SevenNet-0 (machine-learned potential) predicts that Ti3Ni5Al2 [P4/mmm] (remark: without LO-TO splitting) has a highest-frequency Γ mode without LO–TO splitting of 281 cm^-1.
MACE-MPA-0 (machine-learned potential) predicts that FePtAgCu [I-4m2] (remark: without LO-TO splitting) has a highest-frequency Γ mode without LO–TO splitting of 215 cm^-1.
PET-OMat-S (machine-learned potential) predicts that BaRu3Ni2 [P6/mmm] (remark: without LO-TO splitting) has a highest-frequency Γ mode without LO–TO splitting of 224 cm^-1.
PET-OMat-S (machine-learned potential) predicts that YRh2B2C [I4/mmm] (at 10 gigapascals) (remark: without LO-TO splitting) has a highest-frequency Γ mode without LO–TO splitting of 1323 cm^-1.